When a (100)-oriented surface of MoTi3N2 (C2/m) (8.5 Å film) is calculated with DFT-HSE06, the near-Fermi-level density of states (DOS, window half-width ≈ 0.2 eV) is 0.348 states/eV per atom. When BaGe7P12 (R-3) is calculated with PET-OMat-S (machine-learned potential), the C44 is 24.76 GPa and the ν_VRH is 0.208. We ran DFT-r2SCAN on a (110)-oriented surface of GaGe2Sb (I-42d) (8.4 Å film) and found that its electron work function is 4.51 eV. When a (11-20)-oriented surface of AuBa2N (R-3m) (18.0 Å film) is calculated with MACE-MPA-0+D3(BJ) (machine-learned potential), the surface energy per unit area is 0.59 J m-2. We ran TPSS on a 2D sheet of In2S3 (indium(III) sulfide) (Cm) (1 layer) and found that its hole conductivity effective mass (directional harmonic mean) is 0.802 m₀. When Re substituting for In in orthorhombic LaInO3 (Pnma) (1 in 8) is calculated with HLE17, the total spin magnetic moment of the cell is 2 μ_B. When Cs substituting for K in KNp2Se6 (Immm) (1 in 4) is calculated with DFT-PBEsol, the near-Fermi-level density of states (DOS, window half-width ≈ 0.4 eV) is 1.365 states/eV per atom, the spin polarisation in the vicinity of the Fermi level is 93.06 %, the total spin magnetic moment of the cell is 25.65 μ_B and the largest local spin magnetic moment μ_spin is 3.136 μ_B. We ran vdW-DF on CuZn15Zr16 (Fm-3m) and found that its near-Fermi-level density of states (DOS, window half-width ≈ 0.4 eV) is 0.616 states/eV per atom.